## AsTaO$_{4}$ (Cm)
r²SCAN results
average volume per atom: 14 Å^3/atom